Computed values

Crystal  Case  Theory  Remark  Lower bound on the base-10 logarithm of the uptake rate on Ru(0001) relative to SiOCH at 250 °C  Lower bound on the base-10 logarithm of the uptake rate on Ru(0001) relative to SiOCH at 350 °C  Upper bound of log_10(r_Ru(0001)/r_SiOCH), r = uptake rate, at 250 °C  Upper bound of log_10(r_Ru(0001)/r_SiOCH), r = uptake rate, at 350 °C
bare Ru(0001) versus methylated amorphous SiO2 (a model of SiOCH), with 2.8 Si-CH3 and 1.4 OH per nm²  initial uptake of tricarbonyl(trimethylenemethane)ruthenium after the inhibitor benzotriazole (100 Pa; a layer with a one-molecule gap in each cell wherever it stays), precursor at 10 Pa  transition-state theory on rev-vdW-DF2//r2SCAN+rVV10 (no better than guessing on published processes)  this method missed its lab check on sticking probabilities; first steps on ideal surfaces, not a film's selectivity; one patch of a glass that a learned potential made; the limits are for a further step that takes 1 s or no time; the slab may have a lower form; this approach missed its lab check on selectivity; uptake on Ru(0001) may be too high; uptake on SiOCH may be too low  9.9  9.0  12.3  13.1